Relaxed structures from a DFT study of an O vacancy near the interface of HfO2 on Ge(001)

They can include metastable forms and reference structures, such as a clean host or a free molecule. Learned potentials proposed many of the starting structures, and made any amorphous part.

A periodic cell (Ge88H4Hf37O85, charge +1, net moment 1 μB), relaxed in r2SCAN:
214
Lattice="11.3521 0 0 0 11.3521 0 -0.0988 -0.4446 27.7928" pbc="T T T"
Ge 0.313 2.485 0.524
Ge 5.818 7.975 0.509
Ge 11.1 8.775 0.48
Ge 2.642 0.105 0.601
Ge 8.108 5.565 0.564
Ge 5.095 3.269 0.652
Ge 3.271 5.04 0.666
Ge 8.781 11.266 0.759
Ge 9.814 7.035 1.702
Ge 7.057 9.781 1.744
Ge 4.207 1.4 1.932
Ge 1.449 4.112 1.969
Ge 4.189 6.908 1.971
Ge 1.308 9.93 1.976
Ge 10.085 1.397 2.113
Ge 6.913 4.107 2.059
Ge 11.282 5.622 3.184
Ge 5.66 11.24 3.213
Ge 2.775 8.438 3.283
Ge 8.476 8.418 3.268
Ge 8.489 2.765 3.378
Ge 2.781 2.688 3.453
Ge 5.632 5.613 3.484
Ge 0.021 11.268 3.539
Ge 7.075 1.265 4.713
Ge 9.919 4.237 4.736
Ge 1.359 6.99 4.679
Ge 4.245 9.85 4.7
Ge 4.209 4.14 4.813
Ge 7.091 7.052 4.788
Ge 9.872 9.805 4.77
Ge 1.428 1.33 4.92
Ge 5.676 2.71 6.149
Ge 2.781 5.59 6.141
Ge 11.322 8.39 6.141
Ge 11.324 2.8 6.206
Ge 8.512 5.635 6.186
Ge 5.659 8.458 6.174
Ge 2.876 11.238 6.219
Ge 8.481 11.242 6.166
Ge 4.216 7 7.548
Ge 4.294 1.318 7.619
Ge 9.897 1.332 7.573
Ge 1.416 4.207 7.621
Ge 7.092 4.157 7.551
Ge 9.938 7.02 7.627
Ge 1.402 9.803 7.556
Ge 7.101 9.846 7.612
Ge -0.015 -0.114 8.954
Ge 5.717 -0.09 9.023
Ge 2.861 2.763 8.999
Ge 8.519 2.779 8.989
Ge 0.001 5.609 9.037
Ge 5.647 5.569 8.954
Ge 2.805 8.397 8.977
Ge 8.545 8.461 9.046
Ge 1.401 1.316 10.335
Ge 4.26 9.802 10.339
Ge 7.142 1.349 10.41
Ge 9.975 4.148 10.428
Ge 7.088 6.984 10.353
Ge 4.269 4.181 10.456
Ge 1.384 7.054 10.465
Ge 9.973 9.886 10.51
Ge 2.839 -0.109 11.681
Ge 0.013 2.651 11.831
Ge 5.74 2.731 11.837
Ge 2.756 5.577 11.828
Ge 8.545 5.613 11.768
Ge 5.645 8.368 11.753
Ge 8.631 0.07 11.894
Ge 0.054 8.489 11.992
Ge 7.081 9.927 13.028
Ge 4.191 1.307 13.104
Ge 7.344 4.023 13.211
Ge 1.341 4.156 13.232
Ge 4.215 6.934 13.21
Ge 9.95 6.964 13.315
Ge 1.558 9.988 13.337
Ge 10.159 1.257 13.52
Ge 5.906 5.592 14.287
Ge 5.511 -0.23 14.431
Ge 8.232 8.338 14.435
Ge 2.806 2.7 14.527
Ge 10.863 5.075 14.55
Ge 3.22 8.701 14.559
Ge 9.214 3.215 14.701
O 6.818 7.186 14.673
Ge 0.653 0.112 15.203
O 4.512 9.84 15.244
O 1.742 1.597 15.543
H 6.265 0.505 15.568
O 3.991 3.264 15.642
O 5.878 5.243 16.041
H -0.005 5.395 15.952
O 2.972 5.692 16.22
O 2.638 8.454 16.195
O 8.116 8.76 16.186
O 8.864 2.954 16.466
O 8.496 5.888 16.718
Hf 6.739 7.086 16.797
O 1.378 10.841 16.844
O -0.005 7.827 17.046
O 4.057 0.33 17.293
Hf 4.112 4.476 17.311
O 4.978 7.773 17.328
Hf 1.874 6.835 17.397
O 5.81 2.934 17.49
Hf 4.111 9.494 17.534
Hf 7.517 4.119 17.567
O 10.05 10.921 17.622
O 7.902 0.6 17.702
Hf 2.294 1.249 17.738
O 2.407 3.249 17.834
O 6.108 10.168 17.758
Hf 5.94 0.957 17.864
Hf 0.203 9.588 18.029
Hf 8.214 9.882 17.998
O 0.29 5.618 18.076
Hf 9.838 6.749 18.274
Hf 9.658 1.585 18.375
O 5.916 5.49 18.398
O 7.658 7.74 18.509
O 0.458 1.437 18.558
O 2.176 8.472 18.663
O 2.898 5.635 18.772
O 9.859 8.753 18.89
O 8.366 5.326 18.998
O 8.068 2.829 19.103
O 10.438 3.478 19.059
Hf 0.995 4.021 19.153
O 4.112 9.877 19.563
O 2.802 1.056 19.748
O 5.636 0.866 19.809
O 0.816 10.245 19.822
O 4.159 3.695 19.944
Hf 6.779 6.478 19.91
O 7.719 10.315 19.976
O 9.953 0.875 20.269
O 10.193 6.266 20.272
Hf 9.044 4.104 20.494
O 6.011 8.206 20.566
Hf 0.829 0.771 20.658
Hf 2.507 9.171 20.675
Hf 5.775 10.28 20.734
O 1.154 2.755 20.831
O 1.257 5.257 20.842
Hf 3.36 5.41 20.772
Hf 4.352 2.03 20.915
O 3.313 7.375 21.235
Hf 9.192 10.536 21.312
O 7.817 5.526 21.352
O 5.325 5.8 21.457
O 10.402 3.806 21.981
Hf 10.911 6.855 22.002
O 0.881 8.381 22.027
O 9.478 8.632 22.005
O 1.988 10.86 21.965
O 8.004 3.106 22.066
O 4.154 9.579 22.054
O 10.896 -0.121 22.296
O 5.374 0.39 22.304
Hf 5.076 7.757 22.364
O 8.251 0.382 22.539
O 3.124 1.795 22.493
O 3.024 4.455 22.543
O 5.298 3.14 22.56
Hf 1.024 3.874 22.573
Hf 6.695 4.558 22.735
O 6.799 9.42 22.659
Hf 9.575 2.079 22.986
Hf 3.567 -0.061 23.333
O 0.65 5.746 23.412
O 9.49 6.471 23.429
O 6.705 6.855 23.359
Hf 0.587 9.881 23.405
O 0.284 2.088 23.467
Hf 8.307 8.223 23.705
Hf 6.684 -0.147 23.932
Hf 3.804 3.267 23.993
O 2.414 9.849 24.249
O 4.528 7.547 24.299
O 10.344 9.052 24.446
O 9.387 3.414 24.529
O 7.255 4.742 24.65
O 1.808 3.705 24.661
O 4.942 10.483 24.676
O 9.43 0.973 24.753
O 4.752 4.8 24.846
O 3.053 1.405 24.925
O 7.976 9.935 24.927
O 6.843 1.614 24.982
O 0.339 -0.176 25.134
Hf 9.212 5.431 25.139
Hf 1.076 1.722 25.292
Hf 5.986 6.362 25.285
Hf 1.388 5.719 25.403
O 8.049 7.093 25.514
Hf 3.573 8.859 25.584
O 2.1 7.529 25.661
Hf 9.782 10.567 25.654
Hf 8.41 2.28 25.931
O 10.935 5.718 26.095
O 10.985 2.394 26.68
O 5.144 7.839 26.666
O 2.474 4.979 26.929
H 5.488 2.44 27.037
O 8.532 4.16 26.954
H 0.314 7.971 26.954
O 8.542 0.501 27.093
O 3.254 9.997 27.193
O 1.507 0.946 27.577
O 6.639 6.083 27.606
O 9.887 9.713 27.627

A periodic cell (Ge88H4Hf37O85, charge +2), relaxed in r2SCAN:
214
Lattice="11.3521 0 0 0 11.3521 0 -0.0988 -0.4446 27.7928" pbc="T T T"
Ge 0.337 2.461 0.464
Ge 8.179 5.518 0.528
Ge 5.892 7.935 0.518
Ge 11.097 8.768 0.47
Ge 2.651 0.1 0.589
Ge 3.311 4.992 0.634
Ge 5.118 3.23 0.65
Ge 8.792 11.285 0.693
Ge 9.818 7.028 1.693
Ge 7.077 9.789 1.723
Ge 4.197 1.39 1.939
Ge 1.447 4.109 1.921
Ge 4.195 6.891 1.926
Ge 6.935 4.096 2.028
Ge 1.301 9.928 1.956
Ge 10.09 1.397 2.071
Ge 11.277 5.608 3.16
Ge 2.769 8.425 3.244
Ge 5.648 11.221 3.197
Ge 8.486 2.748 3.35
Ge 8.471 8.414 3.256
Ge 2.756 2.686 3.437
Ge 5.626 5.594 3.45
Ge 0.002 11.259 3.517
Ge 1.344 6.987 4.649
Ge 7.058 1.26 4.685
Ge 9.896 4.227 4.71
Ge 4.217 9.839 4.679
Ge 4.19 4.139 4.793
Ge 7.062 7.048 4.767
Ge 9.852 9.802 4.762
Ge 1.398 1.325 4.905
Ge 5.649 2.696 6.126
Ge 2.752 5.593 6.117
Ge 11.297 8.377 6.124
Ge 8.445 11.241 6.149
Ge 11.283 2.791 6.186
Ge 8.478 5.62 6.162
Ge 5.616 8.447 6.153
Ge 2.84 11.224 6.206
Ge 7.048 4.15 7.537
Ge 4.163 7.006 7.54
Ge 4.258 1.315 7.602
Ge 9.848 1.334 7.562
Ge 1.367 4.21 7.583
Ge 9.893 7.008 7.605
Ge 1.356 9.794 7.551
Ge 7.041 9.854 7.58
Ge 11.277 -0.12 8.94
Ge 5.586 5.562 8.928
Ge 5.659 -0.103 9.023
Ge 2.807 2.773 8.957
Ge 8.464 2.771 8.991
Ge 11.303 5.593 9.02
Ge 2.744 8.389 8.991
Ge 8.474 8.461 8.994
Ge 1.353 1.328 10.289
Ge 7.004 7.007 10.302
Ge 7.074 1.342 10.416
Ge 4.187 4.189 10.432
Ge 9.914 4.157 10.429
Ge 4.184 9.813 10.359
Ge 1.317 7.021 10.471
Ge 9.889 9.866 10.468
Ge 2.766 -0.06 11.683
Ge 8.462 5.672 11.715
Ge -0.012 2.658 11.805
Ge 5.633 2.742 11.807
Ge 5.556 8.342 11.75
Ge 8.518 -0.003 11.885
Ge 2.7 5.563 11.867
Ge 11.292 8.461 11.947
Ge 7.194 4.116 13.1
Ge 6.966 9.87 13.055
Ge 4.122 1.336 13.15
Ge 1.422 9.984 13.236
Ge 1.288 4.129 13.288
Ge 4.112 6.971 13.265
Ge 9.83 6.99 13.322
Ge 9.988 1.331 13.408
Ge 5.813 5.622 14.351
Ge 5.404 11.098 14.44
Ge 9.03 3.29 14.517
Ge 10.751 5.068 14.49
Ge 8.099 8.328 14.524
Ge 3.005 8.744 14.583
Ge 2.615 2.544 14.657
O 6.669 7.199 14.78
Ge 0.263 0.096 14.859
O 4.255 9.942 15.306
O 1.498 1.331 15.497
H 6.212 0.426 15.561
H 11.174 5.352 15.919
O 2.033 8.243 15.949
O 5.852 5.191 16.093
O 3.504 2.795 16.155
O 8.553 3.034 16.206
O 7.873 8.796 16.237
O 11.008 10.645 16.272
O 3.163 5.58 16.37
O 8.392 5.951 16.694
Hf 6.503 7.157 16.916
O 4.721 7.988 17.23
Hf 7.466 4.178 17.425
Hf 2.133 6.899 17.431
O 2.309 10.666 17.41
O 8.343 0.442 17.55
O 4.457 0.673 17.465
O 5.789 3.009 17.541
Hf 2.494 1.359 17.638
Hf 4.059 4.319 17.586
Hf 4.264 9.94 17.607
O 0.345 5.973 17.824
O 10.212 8.557 17.915
O 6.279 10.307 17.877
Hf 6.41 1.118 18.032
O 2.171 3.361 18.126
Hf 8.358 9.779 18.072
Hf 0.477 10.047 18.117
Hf 9.725 6.639 18.182
O 0.46 1.056 18.259
O 5.846 5.681 18.425
Hf 9.851 1.459 18.622
O 7.735 7.707 18.58
O 1.827 8.416 18.828
O 7.992 2.615 18.913
O 10.457 3.506 18.906
O 2.894 5.661 18.909
O 8.319 5.164 18.999
O 9.992 10.72 19.132
Hf 0.868 4.367 19.226
O 4.131 9.898 19.627
O 2.927 1.199 19.733
O 5.848 0.871 19.913
O 4.323 3.729 19.891
Hf 6.835 6.423 19.997
O 7.733 10.14 20.033
O 1.073 10.531 19.996
O 10.196 6.368 20.12
Hf 8.97 3.853 20.464
O 6.024 8.135 20.581
O 9.919 1.528 20.673
O 1.22 2.986 20.733
Hf 2.505 9.142 20.723
Hf 5.839 10.226 20.799
Hf 4.487 2.03 20.882
Hf 3.429 5.406 20.851
Hf 1.317 0.962 21.021
O 1.206 5.507 20.963
Hf 9.395 10.5 21.162
O 3.376 7.34 21.291
O 7.85 5.338 21.363
O 5.369 5.74 21.515
O 10.386 3.998 21.888
Hf 10.963 6.799 21.903
O 9.484 8.624 21.897
O 0.894 8.354 22.008
O 7.977 2.973 22.106
O 4.202 9.533 22.102
O 2.085 10.755 22.148
O 10.964 -0.208 22.306
O 5.418 0.36 22.35
O 3.062 1.669 22.309
Hf 5.133 7.733 22.431
O 8.298 0.229 22.456
O 2.989 4.397 22.523
O 5.267 3.075 22.572
Hf 0.947 3.972 22.574
O 6.752 9.313 22.712
Hf 9.632 1.906 22.804
Hf 6.714 4.472 22.806
O 0.407 2.009 23.206
Hf 3.661 -0.134 23.411
O 9.538 6.473 23.351
O 6.777 6.767 23.359
O 0.662 5.794 23.497
Hf 0.649 9.807 23.451
Hf 8.367 8.204 23.658
Hf 6.772 -0.163 23.917
Hf 3.785 3.27 23.977
O 2.489 9.764 24.333
O 9.58 3.397 24.42
O 4.593 7.475 24.352
O 10.373 9.001 24.427
O 9.528 0.937 24.642
O 1.746 3.677 24.613
O 4.87 4.737 24.726
O 7.377 4.655 24.694
O 5.03 10.463 24.733
O 3.049 1.411 24.84
O 6.957 1.609 24.908
O 8.032 9.899 24.909
O 0.393 -0.211 25.105
Hf 9.337 5.402 25.051
Hf 1.048 1.706 25.181
Hf 6.104 6.325 25.305
Hf 1.416 5.702 25.45
O 8.131 7.051 25.469
Hf 9.814 10.547 25.62
Hf 3.652 8.802 25.656
Hf 8.544 2.316 25.815
O 2.186 7.467 25.796
O 10.974 5.698 26.155
O 11.001 2.342 26.607
O 5.263 7.817 26.668
O 2.591 4.805 26.831
O 8.644 4.12 26.934
O 8.617 0.505 27.006
H 5.476 2.395 27.027
H 0.322 7.959 26.953
O 3.331 9.97 27.241
O 1.534 0.929 27.52
O 6.704 6.039 27.579
O 9.897 9.702 27.597

A periodic cell (Ge88H4Hf37O85, charge +2), relaxed in r2SCAN:
214
Lattice="11.3521 0 0 0 11.3521 0 -0.0988 -0.4446 27.7928" pbc="T T T"
Ge 0.342 2.413 0.474
Ge 8.156 5.485 0.544
Ge 5.869 7.913 0.5
Ge 11.121 8.725 0.467
Ge 2.651 0.026 0.614
Ge 5.123 3.196 0.631
Ge 3.301 4.951 0.602
Ge 8.799 11.256 0.692
Ge 9.824 6.994 1.676
Ge 7.08 9.762 1.701
Ge 4.203 1.354 1.922
Ge 1.455 4.072 1.913
Ge 4.182 6.861 1.906
Ge 6.925 4.058 2.035
Ge 1.313 9.87 1.979
Ge 10.085 1.381 2.07
Ge 11.292 5.583 3.144
Ge 8.485 8.396 3.231
Ge 5.669 11.205 3.184
Ge 2.783 8.384 3.257
Ge 2.776 2.664 3.423
Ge 8.491 2.725 3.355
Ge 5.624 5.579 3.432
Ge 0.013 11.245 3.501
Ge 1.351 6.959 4.647
Ge 7.069 1.242 4.682
Ge 9.911 4.216 4.693
Ge 7.074 7.035 4.736
Ge 4.238 9.825 4.661
Ge 9.863 9.793 4.734
Ge 4.197 4.127 4.774
Ge 1.415 1.308 4.884
Ge 5.667 2.7 6.114
Ge 2.77 5.578 6.119
Ge 8.5 5.622 6.147
Ge 5.647 8.445 6.142
Ge 11.314 8.379 6.107
Ge 8.47 11.23 6.143
Ge 11.309 2.789 6.174
Ge 2.869 11.219 6.194
Ge 9.874 1.336 7.536
Ge 7.066 4.163 7.509
Ge 4.192 7.008 7.512
Ge 1.382 9.795 7.525
Ge 4.278 1.325 7.58
Ge 1.387 4.203 7.579
Ge 9.91 7.027 7.579
Ge 7.072 9.848 7.57
Ge 11.313 -0.11 8.936
Ge 5.621 5.585 8.934
Ge 5.699 -0.075 9.008
Ge 2.836 2.772 8.975
Ge 8.492 2.79 8.973
Ge -0.019 5.625 9.006
Ge 2.783 8.399 8.982
Ge 8.508 8.469 9.016
Ge 1.382 1.327 10.293
Ge 7.043 7.015 10.318
Ge 4.232 9.836 10.313
Ge 7.116 1.369 10.394
Ge 4.224 4.217 10.418
Ge 9.934 4.194 10.377
Ge 1.355 7.045 10.452
Ge 9.933 9.887 10.464
Ge 2.796 -0.096 11.716
Ge 0 2.707 11.779
Ge 5.672 2.769 11.812
Ge 8.503 5.671 11.764
Ge 5.605 8.414 11.767
Ge 8.593 0.066 11.895
Ge 2.734 5.593 11.881
Ge 0.019 8.507 11.969
Ge 7.028 9.958 13.047
Ge 4.136 1.372 13.1
Ge 7.25 4.094 13.132
Ge 4.136 7.053 13.231
Ge 1.299 4.15 13.252
Ge 9.905 7.025 13.311
Ge 1.372 10.098 13.31
Ge 10.143 1.327 13.395
Ge 5.855 5.694 14.307
Ge 5.471 -0.131 14.43
Ge 10.823 5.128 14.529
Ge 8.189 8.404 14.507
Ge 2.69 2.633 14.637
Ge 9.131 3.293 14.594
O 6.795 7.241 14.694
Ge 3.076 8.835 14.651
Ge 0.342 0.167 15.245
O 4.322 10.068 15.225
H 6.258 0.526 15.577
O 1.666 1.468 15.618
O 3.869 3.316 15.674
O 5.829 5.304 16.03
H 11.266 5.416 15.952
O 8.036 8.882 16.225
O 8.704 3.059 16.294
O 2.956 5.808 16.283
O 2.527 8.536 16.272
O 8.467 5.992 16.693
Hf 6.616 7.173 16.854
O 11.234 8.01 17.12
O 4.985 8.149 17.143
O 4.253 0.626 17.359
Hf 4.044 4.537 17.354
O 5.782 3.119 17.499
Hf 7.521 4.218 17.486
Hf 1.795 6.928 17.458
O 7.966 0.632 17.6
Hf 4.037 9.86 17.552
O 2.006 10.668 17.563
O 2.34 3.336 17.888
O 0.23 5.689 17.938
O 10.04 10.962 17.941
Hf 6.112 1.207 18.019
Hf 2.353 1.29 17.965
Hf 8.173 9.945 18.095
Hf 9.776 6.863 18.249
Hf 0.292 9.709 18.168
O 6.078 10.342 18.204
O 5.838 5.71 18.358
O 7.665 7.791 18.515
Hf 9.705 1.582 18.602
O 0.467 1.36 18.665
O 2.848 5.682 18.811
O 8.033 2.815 19.012
O 10.448 3.521 18.983
O 8.309 5.334 18.979
O 1.809 8.339 18.982
O 9.836 8.828 19.128
Hf 0.981 4.208 19.15
O 3.949 9.88 19.567
O 5.717 0.999 19.919
O 2.821 1.077 19.916
O 4.21 3.719 19.944
Hf 6.786 6.492 19.945
O 10.183 6.282 20.131
O 0.398 10.341 20.112
O 7.849 10.363 20.076
Hf 9.098 4.158 20.465
O 6.033 8.233 20.547
O 10.011 1.219 20.615
Hf 5.75 10.279 20.568
O 1.18 2.911 20.754
Hf 3.405 5.418 20.808
Hf 2.444 9.071 20.813
Hf 0.904 0.895 20.937
O 1.293 5.415 20.865
Hf 4.418 2.09 21.013
Hf 9.657 10.083 20.966
O 3.362 7.362 21.33
O 7.842 5.494 21.356
O 5.373 5.798 21.441
O 10.481 4.41 21.904
O 8.146 3.045 22.021
Hf 10.895 6.641 21.964
O 0.827 8.276 22.023
O 9.425 8.415 21.973
O 4.201 9.569 22.021
O 1.966 10.786 22.057
O 5.399 0.327 22.297
Hf 5.162 7.754 22.429
O 10.816 10.989 22.429
O 8.305 0.033 22.476
O 3.128 1.734 22.504
Hf 0.976 3.949 22.524
O 3.024 4.405 22.533
O 5.314 3.122 22.637
Hf 9.467 1.606 22.736
Hf 6.787 4.478 22.765
O 6.728 9.162 22.85
O 0.285 1.941 23.004
Hf 3.602 -0.146 23.355
O 6.721 6.653 23.402
O 0.784 5.821 23.474
O 9.524 6.388 23.473
Hf 0.619 9.697 23.482
Hf 6.739 -0.29 23.836
Hf 8.34 8.121 23.772
Hf 3.707 3.214 24.023
O 2.504 9.658 24.212
O 4.552 7.444 24.329
O 9.615 3.37 24.449
O 10.36 8.895 24.491
O 1.647 3.612 24.563
O 9.743 0.926 24.702
O 7.319 4.562 24.693
O 4.955 10.468 24.713
O 7.146 1.502 24.752
O 2.852 1.341 24.885
O 4.737 4.677 24.918
Hf 0.838 1.649 25.025
O 8.046 9.876 24.954
Hf 9.29 5.325 25.135
O 0.446 -0.355 25.153
Hf 6.005 6.227 25.306
Hf 1.409 5.685 25.421
O 8.059 6.973 25.538
Hf 3.634 8.787 25.622
Hf 9.835 10.474 25.642
Hf 8.61 2.273 25.793
O 2.165 7.453 25.828
O 10.975 5.678 26.149
O 10.995 2.294 26.634
O 5.229 7.772 26.656
O 2.528 4.737 26.829
O 8.628 0.457 27.01
H 5.512 2.355 27.019
O 8.618 4.071 26.966
H 0.365 7.934 26.955
O 3.324 9.928 27.24
O 1.468 0.805 27.634
O 6.66 5.986 27.629
O 9.912 9.658 27.633

A periodic cell (Ge88H4Hf37O85, charge +2), relaxed in r2SCAN:
214
Lattice="11.3521 0 0 0 11.3521 0 -0.0988 -0.4446 27.7928" pbc="T T T"
Ge 0.339 2.483 0.545
Ge 5.832 8.004 0.495
Ge 11.126 8.779 0.5
Ge 2.657 0.116 0.614
Ge 3.316 5.058 0.609
Ge 8.107 5.602 0.603
Ge 5.129 3.275 0.655
Ge 8.822 11.257 0.803
Ge 9.833 7.052 1.727
Ge 7.08 9.786 1.76
Ge 4.234 1.409 1.933
Ge 1.485 4.144 1.935
Ge 4.209 6.918 1.959
Ge 1.333 9.934 1.995
Ge 10.124 1.395 2.149
Ge 6.934 4.111 2.079
Ge 11.311 5.626 3.183
Ge 5.683 11.247 3.22
Ge 2.801 8.438 3.29
Ge 8.495 8.424 3.29
Ge 2.808 2.713 3.438
Ge 8.517 2.766 3.394
Ge 5.647 5.623 3.49
Ge 0.06 11.266 3.574
Ge 7.101 1.262 4.723
Ge 9.956 4.235 4.743
Ge 1.386 6.988 4.686
Ge 4.275 9.848 4.705
Ge 4.234 4.141 4.822
Ge 7.117 7.048 4.802
Ge 9.899 9.798 4.792
Ge 1.477 1.346 4.926
Ge 2.805 5.587 6.149
Ge 5.703 2.707 6.159
Ge 0.007 2.796 6.213
Ge 8.543 5.625 6.196
Ge -0.003 8.375 6.159
Ge 5.685 8.455 6.182
Ge 2.919 11.242 6.228
Ge 8.507 11.238 6.177
Ge 4.343 1.307 7.645
Ge 9.932 1.323 7.573
Ge 7.125 4.145 7.562
Ge 1.447 4.2 7.631
Ge 4.247 6.991 7.552
Ge 1.434 9.803 7.552
Ge 7.133 9.834 7.621
Ge 9.97 6.994 7.65
Ge 0.012 -0.127 8.955
Ge 2.894 2.756 9.005
Ge 8.559 2.761 8.994
Ge 5.679 5.559 8.959
Ge 2.834 8.392 8.968
Ge 5.777 -0.104 9.055
Ge 0.03 5.576 9.069
Ge 8.568 8.441 9.056
Ge 1.428 1.304 10.329
Ge 4.303 9.772 10.336
Ge 7.221 1.332 10.448
Ge 7.12 6.959 10.368
Ge 9.997 4.107 10.465
Ge 4.309 4.165 10.459
Ge 1.422 7.046 10.457
Ge 10.008 9.861 10.51
Ge 2.892 -0.11 11.644
Ge 5.788 2.713 11.837
Ge 2.79 5.57 11.814
Ge 8.569 5.588 11.795
Ge 5.673 8.339 11.768
Ge 8.686 0.007 11.95
Ge 0.066 2.622 11.871
Ge 0.057 8.444 11.984
Ge 4.235 1.29 13.082
Ge 7.104 9.888 13.059
Ge 7.364 4.002 13.235
Ge 1.373 4.172 13.228
Ge 4.245 6.896 13.221
Ge 9.965 6.939 13.348
Ge 1.631 9.921 13.252
Ge 10.157 1.285 13.603
Ge 5.916 5.55 14.327
Ge 5.521 11.097 14.431
Ge 2.869 2.728 14.466
Ge 8.235 8.293 14.47
Ge 10.901 5.057 14.575
Ge 3.249 8.665 14.555
O 6.828 7.14 14.697
Ge 9.204 3.242 14.786
Ge 0.751 0.172 14.934
O 4.526 9.808 15.224
O 1.764 1.612 15.434
H 6.249 0.498 15.574
O 4.041 3.265 15.596
H 0.034 5.359 15.979
O 5.876 5.215 16.08
O 2.939 5.666 16.153
O 2.588 8.487 16.166
O 8.098 8.729 16.206
O 8.805 2.966 16.521
O 1.058 10.907 16.606
O 8.486 5.878 16.774
Hf 6.717 7.077 16.834
O -0.018 7.776 16.989
O 3.923 0.252 17.264
Hf 4.09 4.46 17.294
Hf 1.86 6.811 17.344
O 4.911 7.711 17.267
O 5.755 2.909 17.516
Hf 4.085 9.44 17.542
O 7.803 0.621 17.73
Hf 2.178 1.224 17.695
Hf 7.448 4.111 17.652
O 6.058 10.143 17.699
O 9.949 10.92 17.658
Hf 5.835 0.915 17.828
O 2.365 3.201 17.758
Hf 0.109 9.568 17.935
Hf 8.154 9.875 18.015
O 0.288 5.573 18.069
Hf 9.852 6.679 18.264
O 5.872 5.484 18.441
O 0.361 1.517 18.519
Hf 9.547 1.578 18.45
O 7.522 7.789 18.558
O 2.166 8.48 18.594
O 2.926 5.647 18.687
O 9.827 8.679 18.797
O 10.329 3.498 19.095
Hf 0.906 3.892 19.114
O 8.3 5.373 19.059
O 7.987 2.863 19.188
O 4.133 9.806 19.575
O 2.72 1.051 19.685
O 0.839 10.276 19.673
O 5.565 0.808 19.776
O 4.095 3.643 19.854
Hf 6.729 6.502 19.966
O 7.698 10.333 19.967
O 9.884 0.827 20.291
O 10.183 6.238 20.292
Hf 8.992 4.181 20.564
Hf 2.462 9.174 20.608
Hf 0.72 0.71 20.668
O 1.264 5.142 20.744
Hf 3.314 5.353 20.668
Hf 4.283 1.986 20.85
O 1.038 2.681 20.836
O 6.025 8.199 20.776
Hf 5.777 10.261 20.787
O 3.213 7.333 21.129
O 7.741 5.591 21.441
O 5.244 5.76 21.473
Hf 9.007 10.56 21.476
O 1.973 10.836 21.92
O 10.375 3.911 22.031
Hf 10.859 6.892 22.014
O 0.884 8.378 21.99
O 9.521 8.619 22.017
O 7.979 3.201 22.13
O 4.149 9.524 22.083
O 10.862 -0.217 22.265
O 5.354 0.366 22.293
Hf 4.84 7.642 22.375
O 3.093 1.762 22.462
O 5.276 3.056 22.47
Hf 1.009 3.88 22.54
O 3.006 4.407 22.46
O 7.199 9.751 22.53
O 8.272 0.643 22.635
Hf 6.584 4.537 22.774
Hf 9.554 2.215 23.077
Hf 3.561 -0.084 23.329
O 0.27 2.091 23.444
O 0.697 5.791 23.372
O 6.634 7.141 23.401
Hf 0.576 9.851 23.39
O 9.499 6.523 23.487
Hf 8.344 8.293 23.735
Hf 3.788 3.24 23.907
Hf 6.718 -0.043 23.953
O 2.418 9.826 24.228
O 4.369 7.456 24.318
O 4.893 4.801 24.528
O 10.342 9.074 24.476
O 9.401 3.489 24.624
O 1.813 3.711 24.618
O 7.304 4.882 24.615
O 4.978 10.475 24.639
O 9.513 1.037 24.833
O 3.04 1.391 24.895
O 6.92 1.687 25.043
O 7.989 10.017 24.961
O 0.373 -0.18 25.118
Hf 9.218 5.501 25.197
Hf 6.013 6.429 25.243
Hf 1.066 1.725 25.272
Hf 1.417 5.745 25.366
O 8.045 7.168 25.549
Hf 3.545 8.859 25.602
O 2.039 7.575 25.732
Hf 9.81 10.605 25.686
Hf 8.491 2.3 26.039
O 10.995 5.712 26.102
O 5.164 7.871 26.645
O 10.989 2.394 26.709
O 2.651 4.988 26.811
H 5.535 2.448 27.044
O 8.541 4.213 26.988
H 0.346 7.963 26.981
O 8.576 0.51 27.153
O 3.264 10.017 27.196
O 1.519 0.946 27.584
O 6.646 6.105 27.62
O 9.922 9.722 27.65
